DFT results

With scalar-relativistic LDA, we obtain for the B–Ta pair (neutral atoms, isolated) (energy: CM frame, scattering: classical, potential: repulsive part, state: lowest found) (remark: not checked against measurements) a momentum-transfer cross section (at 100 eV) of 2.45 Å², a momentum-transfer cross section (at 300 eV) of 1.45 Å², a momentum-transfer cross section (at 1000 eV) of 0.701 Å² and a momentum-transfer cross section (at 3000 eV) of 0.320 Å². With scalar-relativistic LDA, we obtain for the Ga–Hf pair (neutral atoms, isolated) (energy: CM frame, scattering: classical, potential: repulsive part, state: lowest found) (remark: not checked against measurements) a momentum-transfer cross section (at 100 eV) of 4.42 Å², a momentum-transfer cross section (at 300 eV) of 2.83 Å², a momentum-transfer cross section (at 1000 eV) of 1.62 Å² and a momentum-transfer cross section (at 3000 eV) of 0.910 Å². With scalar-relativistic Hartree-Fock, we obtain for an isolated pair of neutral He and Cd atoms (lowest electronic state found, classical scattering by the repulsive part of the potential, by centre-of-mass energy) (remark: not checked against measurements) a momentum-transfer cross section (at 100 eV) of 1.70 Å², a momentum-transfer cross section (at 300 eV) of 0.831 Å², a momentum-transfer cross section (at 1000 eV) of 0.347 Å² and a momentum-transfer cross section (at 3000 eV) of 0.127 Å². Calculations on an isolated pair of neutral Na and Pt atoms (lowest electronic state found, classical scattering by the repulsive part of the potential, by centre-of-mass energy) with scalar-relativistic ωB97M-V (remark: not checked against measurements) yield a momentum-transfer cross section (at 100 eV) of 3.65 Å², a momentum-transfer cross section (at 300 eV) of 2.23 Å², a momentum-transfer cross section (at 1000 eV) of 1.15 Å² and a momentum-transfer cross section (at 3000 eV) of 0.575 Å². Calculations on the Y–La pair (neutral atoms, isolated) (energy: CM frame, scattering: classical, potential: repulsive part, state: lowest found) with scalar-relativistic PBE0 (remark: not checked against measurements) yield a momentum-transfer cross section (at 100 eV) of 5.68 Å², a momentum-transfer cross section (at 300 eV) of 3.56 Å², a momentum-transfer cross section (at 1000 eV) of 1.91 Å² and a momentum-transfer cross section (at 3000 eV) of 1.02 Å². With scalar-relativistic PBE0, we obtain for an isolated pair of neutral S and Sc atoms (lowest electronic state found, classical scattering by the repulsive part of the potential, by centre-of-mass energy) (remark: not checked against measurements) a momentum-transfer cross section (at 100 eV) of 3.28 Å², a momentum-transfer cross section (at 300 eV) of 1.94 Å², a momentum-transfer cross section (at 1000 eV) of 0.876 Å² and a momentum-transfer cross section (at 3000 eV) of 0.384 Å². Calculations on the K–Au pair (neutral atoms, isolated) (energy: CM frame, scattering: classical, potential: repulsive part, state: lowest found) with scalar-relativistic CCSD(T) (remark: not checked against measurements) yield a momentum-transfer cross section (at 100 eV) of 4.43 Å², a momentum-transfer cross section (at 300 eV) of 2.76 Å² and a momentum-transfer cross section (at 1000 eV) of 1.52 Å². Calculations on the I–Ba pair (neutral atoms, isolated) (energy: CM frame, scattering: classical, potential: repulsive part, state: lowest found) with scalar-relativistic r²SCAN (remark: not checked against measurements) yield a momentum-transfer cross section (at 100 eV) of 6.78 Å², a momentum-transfer cross section (at 300 eV) of 4.09 Å², a momentum-transfer cross section (at 1000 eV) of 2.20 Å² and a momentum-transfer cross section (at 3000 eV) of 1.15 Å². With scalar-relativistic CCSD(T), we obtain for the Ir–Pb pair (neutral atoms, isolated) (energy: CM frame, scattering: classical, potential: repulsive part, state: lowest found) (remark: not checked against measurements) a momentum-transfer cross section (at 100 eV) of 6.06 Å² and a momentum-transfer cross section (at 300 eV) of 4.05 Å². With scalar-relativistic LDA, we obtain for the S–Cd pair (neutral atoms, isolated) (energy: CM frame, scattering: classical, potential: repulsive part, state: lowest found) (remark: not checked against measurements) a momentum-transfer cross section (at 100 eV) of 3.81 Å², a momentum-transfer cross section (at 300 eV) of 2.36 Å², a momentum-transfer cross section (at 1000 eV) of 1.26 Å² and a momentum-transfer cross section (at 3000 eV) of 0.612 Å². With scalar-relativistic LDA, we obtain for an isolated pair of neutral Ar and Nb atoms (lowest electronic state found, classical scattering by the repulsive part of the potential, by centre-of-mass energy) (remark: not checked against measurements) a momentum-transfer cross section (at 100 eV) of 4.10 Å², a momentum-transfer cross section (at 300 eV) of 2.46 Å², a momentum-transfer cross section (at 1000 eV) of 1.24 Å² and a momentum-transfer cross section (at 3000 eV) of 0.596 Å². Calculations on an isolated pair of neutral C and Mg atoms (lowest electronic state found, classical scattering by the repulsive part of the potential, by centre-of-mass energy) with scalar-relativistic LDA (remark: not checked against measurements) yield a momentum-transfer cross section (at 100 eV) of 1.65 Å², a momentum-transfer cross section (at 300 eV) of 0.822 Å², a momentum-transfer cross section (at 1000 eV) of 0.336 Å² and a momentum-transfer cross section (at 3000 eV) of 0.115 Å². With scalar-relativistic Hartree-Fock, we obtain for the As–Re pair (neutral atoms, isolated) (energy: CM frame, scattering: classical, potential: repulsive part, state: lowest found) (remark: not checked against measurements) a momentum-transfer cross section (at 100 eV) of 4.84 Å², a momentum-transfer cross section (at 300 eV) of 3.05 Å², a momentum-transfer cross section (at 1000 eV) of 1.71 Å² and a momentum-transfer cross section (at 3000 eV) of 0.960 Å². Calculations on the Na–Tl pair (neutral atoms, isolated) (energy: CM frame, scattering: classical, potential: repulsive part, state: lowest found) with scalar-relativistic PBE0 (remark: not checked against measurements) yield a momentum-transfer cross section (at 100 eV) of 3.94 Å², a momentum-transfer cross section (at 300 eV) of 2.37 Å², a momentum-transfer cross section (at 1000 eV) of 1.20 Å² and a momentum-transfer cross section (at 3000 eV) of 0.599 Å². Calculations on the Si–Sb pair (neutral atoms, isolated) (energy: CM frame, scattering: classical, potential: repulsive part, state: lowest found) with scalar-relativistic MP2 (remark: not checked against measurements) yield a momentum-transfer cross section (at 100 eV) of 4.00 Å², a momentum-transfer cross section (at 300 eV) of 2.40 Å² and a momentum-transfer cross section (at 1000 eV) of 1.25 Å². With scalar-relativistic MP2, we obtain for the Hf–Pb pair (neutral atoms, isolated) (energy: CM frame, scattering: classical, potential: repulsive part, state: lowest found) (remark: not checked against measurements) a momentum-transfer cross section (at 100 eV) of 5.93 Å² and a momentum-transfer cross section (at 300 eV) of 3.85 Å².